r2SCAN meta-GGA gives NdIr2B2 in Fddd a zz component of the B electric-field-gradient tensor in its principal axis system of 1.22 ×10²¹ V/m², a boron electric field gradient (EFG) asymmetry parameter of 0.98, an abs(CQ) for B of 1.20 MHz and a frequency of the uppermost B NQR line of 0.690 MHz.